With GGA-PBEsol, we obtain for a neutral Sc monovacancy (site 2 of 3) in Sc5Sb4Bi (space group Immm, No. 71) (30-site supercell) an electronic DOS in a window of about ±0.4 eV centered on the Fermi energy of 0.355 states/eV per atom.

Calculations on Ta4NbAu (space group Amm2) with HSEsol yield an electronic DOS in a window of about ±0.4 eV centered on the Fermi energy of 0.662 states/eV per atom and a Nb5Au–Ta5Au mixing energy (Cmmm endmembers as reference) of -12.74 meV/atom.